DFT results

[DFT-PBEsol] ZnPdMn2 (P4/mmm), (001) plane strained biaxially by +1.2% (remark: not the ground state): total magnetic moment per atom = 1.9 μB per atom
[DFT-PBE] CoFe (Pm-3m): total magnetic moment per atom = 2.3 μB per atom; vs observed: saturation moment per atom 2.5 μB (0 K)
[DFT-PBE] CrVIrC2 (Pnnm): total magnetic moment per atom = 0.0 μB per atom
[PBE+U] Fe3LuB4O12 (R32): total magnetic moment per atom = 0.2 μB per atom